Formula, Space group, Theory, Result
SrMgO2, P4/nmm, MACE-MPA-0 (machine-learned potential), lowest zone-center optical phonon frequency (negative if imaginary) 55.22 cm^-1
GeSi6Sn5, P3m1, LDA, calculated band gap 0.00 eV
SnGeMoSiO6, R3, LDA, N(E) within ~0.4 eV of EF 0.347 states/eV per atom; spin polarisation in the vicinity of the Fermi level 84.58 %; highest spin moment of any atom 1.512 μB
MoPt6Ta, P-6m2, r²SCAN, electrical resistivity at 300 K 27.7 uOhm cm